Calculated properties

Task: estimate the MACE-MPA-0+D3(BJ) (machine-learned potential) result for a freestanding sheet of monoclinic HfSn4S10 (space group C2/m) (2 layers).
Answer: cleavage energy 0.4 J/m²

Q: What does PET-OMAD-S (machine-learned potential) give for V_In^{×} in trigonal TaInSe2 (space group P3m1) (36-atom cell, from the pure elements)?
A: The formation energy is 0.8 eV.

Q: What does PBE give for a film, in (100) orientation, of Al2Cd (about 9 Å thick ({110} on the underlying cubic axes))?
A: The lattice constant a is 3.038 Å, the lattice constant b is 12.32 Å, the mean distance to the nearest neighbour is 2.815 Å and the height between the outermost atoms is 7.623 Å.

Q: What does PBEsol give for the (010) surface of orthorhombic Ti2HfCN2 (space group Imm2) (8.7 Å film)?
A: The density of states within about 0.2 eV of the Fermi level is 0.282 states/eV per atom.

Task: estimate the LDA result for the (001) surface of NbAl12 (space group Im-3) (11.4 Å film).
Answer: density of states within about 0.2 eV of the Fermi level 0.431 states/eV per atom

Q: What does PBEsol give for the (11-20) surface of trigonal Si3GeSn2 (space group P3m1) (6.2 Å film, hydrogen-capped)?
A: The surface energy relative to the bulk and H2 molecules is 0.245 J/m².

Q: What does PBEsol give for monoclinic AlIn2Ga3P6 (space group Cm)?
A: The calculated band gap is 1.2 eV.

Task: estimate the PBE result for the (001) surface of tetragonal Nb2VCN2 (space group I4/mmm) (6.7 Å film) (remark: doubtful).
Answer: surface energy 0.6 J/m²